## SnZrHfSe6, two-dimensional crystal, biaxial in-plane strain ε = +3%
MACE-MPA-0 (machine-learned potential) results
strain energy Es: 15.94 meV/atom
average in-plane stress σ2D (+ tensile, − compressive): 1.839 N/m

## PtNi (space group P-6m2), under uniaxial strain of +2.4% in the [0001] direction
DFT-PBEsol results
remark: doubtful
strain energy Es: 6.114 meV/atom